* IrAsSe in P213: r²SCAN field gradient Vzz (As) 25.1 ×10²¹ V/m², field gradient's asymmetry (As) 0.00, quadrupole coupling size (As) 189 MHz, highest NQR line (As) 94.3 MHz, field gradient Vzz (Se) 10.1 ×10²¹ V/m², field gradient's asymmetry (Se) 0.00